Simulation summary

Task: estimate the PBEsol result for lithium magnesium oxide (Li3MgO) in Pm-3m, No. 221.
Answer: lowest optical phonon at the zone centre (negative if imaginary) 159.9 cm⁻¹

Q: What does r2SCAN give for cobalt nickel selenide (CoNi3Se4) in P-43m, No. 215?
A: The elastic Debye temperature is 245.2 K.